Calculated properties

Compound, Symmetry, Theory, Remark, Result
FeBO3, P21/c, r2SCAN+U, -, mean spins with what they induce (Fe) 5 μB
ZrTaRu2, Fm-3m, r2SCAN, -, mean spins with what they induce (Ru) 0.16 μB
NiFe(BO3)2, R-3, r2SCAN, -, mean spins with what they induce (Ni) 1.51 μB; mean spins with what they induce (Fe) 4.47 μB
HfCrCo, Imma, r2SCAN, "With all its spins parallel, the crystal lies 117 meV per spin above this order in r2SCAN, which is far less than in the model. So its spins don't follow the model, and none of these values can be relied on", mean spins with what they induce (Cr) 2.61 μB
CaMg2TcN4, Pmn21, r2SCAN, -, mean spins with what they induce (Tc) 1 μB
SrAgCrTe3, P21/m, r2SCAN+rVV10, -, mean spins with what they induce (Cr) 3 μB
nickel hydrogencyanamide, Pnnm, r2SCAN, -, mean spins with what they induce (Ni) 2 μB
MgCoSnF6, P312, r2SCAN+U, -, mean spins with what they induce (Co) 3 μB
RaCuO2, Cmcm, r2SCAN, -, mean spins with what they induce (Cu) 0.57 μB
Y3Co2In3, Amm2, r2SCAN, -, mean spins with what they induce (Co) 0.97 μB
Li3Cr3GeO8, R-3m, r2SCAN, -, mean spins with what they induce (Cr) 2.93 μB
Na2NiMn2O6, C2/m, r2SCAN+U, -, mean spins with what they induce (Ni) 2 μB; mean spins with what they induce (Mn) 3 μB
LiTlFe2Cl8, C2/m, r2SCAN+U+rVV10, -, mean spins with what they induce (Fe) 5 μB
MgCoF6, R-3, r2SCAN+U, -, mean spins with what they induce (Co) 1 μB
CaGdAgF6, P-6, r2SCAN, -, mean spins with what they induce (Gd) 7 μB
RaLa2Cr2TiO9, Cmmm, r2SCAN, -, mean spins with what they induce (Cr) 2.93 μB
LiSr2CoN2, P42/mnm, r2SCAN, -, mean spins with what they induce (Co) 2 μB
PdPt2, I4/mmm, r2SCAN, -, mean spins with what they induce (Pd) 0.39 μB
Cr3AlC, Pm-3m, r2SCAN, -, mean spins with what they induce (Cr) 2.32 μB
K3NaFeCl6, C2/m, r2SCAN+U+rVV10, -, mean spins with what they induce (Fe) 4 μB
potassium cobalt formate, P6322, r2SCAN+U, -, mean spins with what they induce (Co) 3 μB
SrMn(SeO3)2, P21/c, r2SCAN+U, -, mean spins with what they induce (Mn) 5 μB
C2H5CuO4P, P21/c, r2SCAN+rVV10, -, mean spins with what they induce (Cu) 1 μB
C10H6CuN4NiS4, P42/mmc, r2SCAN+rVV10, -, mean spins with what they induce (Cu) 1 μB